- Ti5Nb (Amm2), (010) facet, t_film = 8.2 Å: PBEsol vacuum work function 3.45 eV